DFT results

Sn-doped Σ19 (116)[11̄0] symmetric tilt grain boundary in bcc Mo (Γ = 1/0.61 atoms/nm²) was studied in PBEsol (remark: the same calculation in r2SCAN missed its lab check), where its segregation energy at the most stable site, relative to a substitutional site in bulk Mo (negative = favorable segregation) equals -1.18 eV.
Within RPBE, Cu at the Mo/α-Al₂O₃ coincidence phase boundary, (110) plane of Mo against the Al-terminated (0001) plane of α-Al₂O₃ (area per solute 0.77 nm², supercell with 11:4 surface cells, rotation angle 7.1°, in-plane strains in Al₂O₃ of 2.4% and -3.9%) (remark: not checked against measurements; an idealized interface, with no sites tried inside the Al2O3; the cell's two interfaces act on each other across the thin layer) is found to have a segregation energy at the most stable site, relative to a substitutional site in bulk Mo (negative = favorable segregation) of -1.18 eV.
Within r2SCAN, Zr at the coincidence interface of Mo(001) with TiN(001) (substituting on the most open Mo site, one solute atom per 0.79 nm², matched at 8:9 surface cells, rotated by 45°, TiN strained by -0.7% and -0.7%) (remark: not checked against measurements; an idealized interface, with no sites tried inside the TiN) is found to have a solute segregation energy, referenced to a substitutional site in bulk Mo (negative values favour segregation) of -1.54 eV.
Within RPBE, Mg at the Mo(110)/Ru(0001) coincidence interface (one solute atom per 1.05 nm², with Ru strained 3% and 0.9% to fit a 15:16 surface-cell match at 24.7° rotation) (remark: not checked against measurements; an idealized interface, with no sites tried inside the Ru) is found to have a segregation energy at the most stable site, relative to a substitutional site in bulk Mo (negative = favorable segregation) of -0.36 eV.